Computed values

* gaseous Sb(tBu)2, name: bis(tert-butyl)antimony: ωB97M-V//ωB97X-D3(BJ) (remark: not checked against measurements) EA (adiabatic) 1.15 eV
* gaseous MoCl2(NCMe), name: (acetonitrile)dichloromolybdenum: PBE0-D3(BJ)//ωB97X-D3(BJ) (remark: not checked against measurements; a ground state's spin is unsure; the ion may have a lower form) EA (adiabatic) 1.68 eV